LDA predicts that layered hexagonal (held flat) AlN with Y on 33.3% of the cation sites (clamped to the wurtzite phase's (0001) plane at +3% biaxial strain, one quasi-random Al32Y16N48 cell) (remark: not checked against measurements) has an a lattice parameter of 3.424 Å and a cell length c of 4.584 Å.
PBEsol gives (Ca, Si) co-doped layered hexagonal GaN with 8.33% Ca and 8.33% Si on the cation sites, layers held flat (+2% biaxial strain relative to the wurtzite phase's (0001) plane, one Ga<sub>40</sub>Ca<sub>4</sub>Si<sub>4</sub>N<sub>48</sub> SQS cell) (remark: not checked against measurements) an a lattice parameter of 3.270 Å and a cell length c of 4.807 Å.
r2SCAN predicts that layered hexagonal (held flat) AlN with Mg on 16.7% of the cation sites and Si on 16.7% of the cation sites (clamped to the wurtzite phase's (0001) plane at +1% biaxial strain, one quasi-random Al32Mg8Si8N48 cell) (remark: not checked against measurements) has an a lattice parameter of 3.151 Å and a cell length c of 4.388 Å.
r2SCAN predicts that hexagonal Hf [P6<sub>3</sub>/mmc, #194] has a unit-cell parameter a of 3.194 Å.
PBEsol predicts that TaAl3 [I4/mmm] (D022 structure, under a constant hydrostatic tension of 2 GPa) has a unit-cell parameter a of 3.849 Å and a cell length c of 8.547 Å.
r²SCAN+rVV10 gives (Al, F) co-substituted perovskite BaZrO<sub>3</sub> (1 Al on Zr sites and 1 F on O sites per 8 formula units) (minimum-energy configuration among those sampled, fully optimized, P4 symmetry, a ≤ b ≤ c in pseudocubic notation) (remark: not checked against measurements; its symmetry isn't settled) a unit cell parameter a of 4.152 Å, a cell parameter along the b axis of 4.152 Å, a unit-cell dimension c of 4.184 Å, a V/f.u. of 72.13 Å3 and a ⟨B–X–B⟩ angle (B = octahedral cation, X = bridging anion) of 176.8 °.
PBEsol gives perovskite CaTiO3 with 1 Na for Ca and 1 F for O in 8 formula units (lowest arrangement found, stress-free, space group Pm, pseudocubic axes a ≤ b ≤ c) (remark: not checked against measurements) a unit cell parameter a of 3.796 Å, a cell parameter along the b axis of 3.810 Å, a unit-cell dimension c of 3.819 Å and a V/f.u. of 55.23 Å3.
r2SCAN gives (Zn, Sn) co-doped layered hexagonal AlN with 8.33% Zn and 8.33% Sn on the cation sites, layers held flat (fully relaxed, single Al<sub>40</sub>Zn<sub>4</sub>Sn<sub>4</sub>N<sub>48</sub> SQS) (remark: not checked against measurements) an a lattice parameter of 3.328 Å and a cell length c of 4.296 Å.